## CdBeZn2S4 in R3m
r2SCAN results
calculated lowest direct bandgap: 2.312 eV

## Ca2SeH2 in I4/mmm, on the lattice of Sr2SeH2
DD-RSH-CAM results
calculated lowest direct bandgap: 3.581 eV

## K2TeS2 in Cmc21, on the lattice of Rb2TeS2
r2SCAN results
calculated lowest direct bandgap: 1.366 eV

## K5AuO2Te in P4/mmm
r2SCAN+D3(BJ) results
calculated lowest direct bandgap: 1.672 eV

## InSiS3 in P-31m, +0.5% biaxial strain in the (0001) plane
DD-r2SCANH results
calculated lowest direct bandgap: 3.335 eV

## Rb3AgO2 in Ibam
PBEsol results
calculated lowest direct bandgap: 1.523 eV

## InGaPAs in P222_1
PBEsol results
calculated lowest direct bandgap: 0.330 eV

## AgCuHgSnS4 in I-4
PBE0 results
calculated lowest direct bandgap: 1.495 eV

## In2GaAl2N5 in I-4m2
TM results
calculated lowest direct bandgap: 1.008 eV

## YInV2O8 in I-4
r2SCAN+D3(BJ)-ATM results
calculated lowest direct bandgap: 2.525 eV

## ZnN6 in P21/c, +1.5% biaxial strain in the (100) plane, other dimensions held
HSE12s results
calculated lowest direct bandgap: 5.481 eV

## CaMgAsCl in R-3m
r2SCAN results
calculated lowest direct bandgap: 3.020 eV

## Rb2H2Te in C2/c
HSE06 results
calculated lowest direct bandgap: 3.990 eV

## CsAgS in P-6m2
HSE06 results
calculated lowest direct bandgap: 1.562 eV

## BaAgP in P6_3/mmc
HSE06 results
calculated lowest direct bandgap: 1.131 eV

## BAl6Sb6As in R3m
HSE06 results
calculated lowest direct bandgap: 0.271 eV

## KTlGeCl5Br in Imm2, on the lattice of RbTlGeCl5Br
rSCAN results
calculated lowest direct bandgap: 1.925 eV

## SrMg2Ti2O7 in Imm2, at 4 GPa
HSE06 results
calculated lowest direct bandgap: 4.561 eV

## SnGe3Se2Te2 in Cm
SG4 results
remark: doubtful: the gap is so narrow that the bands may be crossed or inverted
calculated lowest direct bandgap: 0.050 eV

## Ca5B3O9F in Cm, -0.75% uniaxial strain along [010]
r2SCAN+D3(BJ) results
calculated lowest direct bandgap: 4.907 eV

## Li2GaAlSe4 in I-42m
optPBE-vdW results
calculated lowest direct bandgap: 1.584 eV

## CaHfN2 in I4_1/amd
HSE12s results
calculated lowest direct bandgap: 1.133 eV

## MgZnIn2F6 in Fm-3m
DD-PBE0 results
calculated lowest direct bandgap: 4.443 eV

## BeMgZn2S4 in P-42m, -1.5% biaxial strain in the (100) plane
HSE06 results
calculated lowest direct bandgap: 4.138 eV